Simulation summary

Crystal; Symmetry; Theory; Electronic permittivity by r2SCAN
Li2O13Si5Sr2; P-1, no. 2; r²SCAN; 2.55